DFT results

With HSE06, we obtain for Li2Sn3O7 (space group P-1) a calculated lowest direct bandgap of 4.08 eV. With r2SCAN, we obtain for the (211) facet of pyrochlore Tl2Ge2O7 a surface energy γ of 1.15 J/m². With HSE06, we obtain for SrCa2WO6 (strontium calcium tungsten oxide) (space group R3) (remark: without LO-TO splitting) a highest Γ-point phonon frequency of 828 cm-1. With r2SCAN, we obtain for Al3AsP2 (space group Cmc21) a cell volume per atom of 21.3 Å^3/atom. With HSE06, we obtain for Na3BN2 (space group P2_1/c) a calculated lowest direct bandgap of 3.05 eV. Calculations on Ti8Nb3SbO26 (space group P2/m) with r2SCAN+U yield a net spin moment of 0.00 Bohr magnetons per atom. Calculations on NaHgVO4 (space group Imma) with r2SCAN+U yield a K_0 of 60 GPa. With r2SCAN, we obtain for Zr9C6As4 (space group P-3m1) a ρλ of 20.3 10⁻¹⁶ Ω m², a best-axis ρλ product of 14.9 10⁻¹⁶ Ω m², a ρ × λ (worst-case axis) of 75.2 10⁻¹⁶ Ω m² and a spin polarization of the current (negative for minority spin) of 0.00 %. With r2SCAN, we obtain for CuTaF6 (copper tantalum fluoride) (space group R-3) a calculated bandgap of 1.33 eV. Calculations on the (0001) facet of AgZr3Te6 (silver zirconium telluride) (space group P-31m) with the study of adsorption in HSE06+D4 (starting from r2SCAN's structures) yield a hydrogen adsorption energy E_ads at the HSE06-D4 level of 0.69 eV, an energy of adsorption of CO from the D4-corrected HSE06 hybrid functional of -0.71 eV and a HSE06+D4 adsorption energy difference ΔE_H* − ΔE_CO* of 1.40 eV. With r2SCAN, we obtain for Co5Si3 (space group P63/mcm) a net spin moment of 0.59 Bohr magnetons per atom. With r2SCAN+rVV10, we obtain for Cs2AgInCl6 double perovskite (space group Fm-3m) a K_0 of 34 GPa. With r2SCAN, we obtain for EuZn7V16O48 (europium zinc vanadium oxide) (space group C2/m) a K_0 of 68 GPa. Calculations on LiTl2In3F12 (space group C2) with r2SCAN+rVV10 yield a density of 5.14 g cm⁻³ and an atomization energy per atom of 4.04 eV/atom. Calculations on Si11C13 (space group Cm) with HSE06 yield a net spin moment of 0.00 Bohr magnetons per atom. With r2SCAN, we obtain for AsP2 (space group Cmc2_1) a formation enthalpy of 0.04 eV/atom. Calculations on LaY3Hf2Ta2N10 (space group Pm) with r2SCAN yield a formation enthalpy of -1.72 eV/atom. Calculations on WIr3Al3Si2 (tungsten iridium aluminum silicide) (space group Cmmm) with r2SCAN yield a formation enthalpy of -0.69 eV/atom. Calculations on In3N2 (indium nitride) (space group P3m1) with r2SCAN+rVV10 yield a K_0 of 92 GPa. Calculations on Li6InN3 (lithium indium nitride) (space group C2/m) with HSE06 yield a calculated lowest direct bandgap of 2.61 eV. Calculations on HgSbP (space group P3m1) with r2SCAN+rVV10 yield a net spin moment of 0.00 Bohr magnetons per atom. Calculations on Zr11C8 (space group P2/m) with r2SCAN yield a cell volume per atom of 16.4 Å^3/atom. With PBEsol, we obtain for Sc11Ti8Sb8Te3 (space group I4/mmm) a G-modulus of 38 GPa and a Young's modulus of 101 GPa. With r2SCAN, we obtain for Lu3Hf2N5 (lutetium hafnium nitride) (space group R-3m) a cell volume per atom of 12.4 Å^3/atom.